First-principles data

Crystal  Space group  Case  Functional  Strain normal to the (001) plane [%]
Ca3Cu2FeO6  P4/mmm  +0.5% biaxial strain in the (001) plane  GGA-PBEsol  -0.223